Calculations on Ga5PAs2Sb2 (space group R3m) (under 1.5 GPa) with PET-OMAD-S (machine-learned potential) yield a cell volume per atom of 23.8 A^3/atom.
With PBEsol, we obtain for LiHfZr2 (space group Pmm2) (under 4.5 GPa) a unit-cell parameter a of 2.977 Å, a unit-cell parameter b of 4.943 Å, a length of lattice vector c of 5.363 Å, a theoretical density of 7.740 g/cm³, a mean nearest-neighbour (NN) spacing of 2.977 Å and a shortest Hf–neighbor distance in the first coordination shell of 2.977 Å.
With r²SCAN, we obtain for LaPb2TaO6 (space group P4/mmm) a computed Eg^dir of 0.380 eV.
With PBEsol, we obtain for rock-salt HfN (space group Fm-3m) (at 8 GPa) a unit-cell parameter a of 4.458 Å, a theoretical density of 14.43 g/cm³, a mean nearest-neighbour (NN) spacing of 2.229 Å, a shortest Hf–neighbor distance in the first coordination shell of 2.229 Å, a longest Hf bond length in the first coordination shell of 2.229 Å and a volume strain εV of -2.572 %. Measurements on HfN (NaCl type, Fm-3m) at ambient pressure find a = 4.51 Å (powder, 302 K, X-ray diffraction). Measurements on HfN (cubic, Fm-3m) at ambient pressure find a density of 13.94 g/cm³ (theoretical density).
Calculations on YSi2NbO8 (space group I-4) with PBE0 yield a computed Eg^dir of 5.029 eV.
Calculations on PtGe (space group F-43m) (on the lattice of SnGe) with PBE yield a c44 of 7.63 GPa.
With PBE, we obtain for Co2Pd4Ge2Si (space group Pm) a ΔHf of -0.37 eV per atom.
With PBE, we obtain for ScIn2AlO6 (space group Cm) (-1% uniaxial strain along [100]) a cell volume per atom of 13.0 A^3/atom.